PBEsol ΔSCF on r2SCAN+rVV10 geometries run on GaN(10-10) fully covered with Ga-NH2 and N-H groups (one NH2 per top Ga, one H per top N), surface N atom (bonded to 2 H and Ga, and to Mo of the adsorbate; 0.1 Å above the adsorbate-free surface's top heavy atom) beside intact adsorbed MoO2Cl2, surface coverage 1.01 nm⁻² (remark: its lab check passed, but had no case like this) finished: BE(N 1s) relative to E_vac of the surface prior to adsorption (single-line experimental calibration) = 402.29 eV, N 1s BE shift from the substrate signal = 1.06 eV
rev-vdW-DF2 run on CH3CHI adsorbed on the Ir(111) surface precovered with 7.8 × 10^14 CO/cm², 1.03 nm² of surface per periodic cell (remark: this method missed its lab check on clean surfaces; the layer rearranges into a higher form than its reference, and a lower one may exist; an adsorbed state may be short-lived) finished: ΔEf (vs. CH4(g), HI(g), H2(g)) = 1.17 eV
r2SCAN ΔSCF on r2SCAN+rVV10 geometries run on Ru(0001) slab with an ordered (2×2) overlayer of O adatoms in threefold hcp positions (¼ monolayer), Si atom (bonded to C and 3 Cl) of intact adsorbed SiMeCl3, surface coverage 0.99 nm⁻² (remark: its lab check passed, but had no case like this; at best metastable, as a reacted form is lower) finished: EB(Si 2p3/2) (EF = 0, calibrated to one experimental line) = 102.83 eV
B2GP-PLYP-D3(BJ)//ωB97X-D3(BJ) run on gas-phase dissociative electron attachment e⁻ + Cr(CO)4(PMe3) → Cr(CO)4⁻ + PMe3 (remark: not checked against measurements; spin-contaminated) finished: Eth (thermochemical, 0 K) = 0.58 eV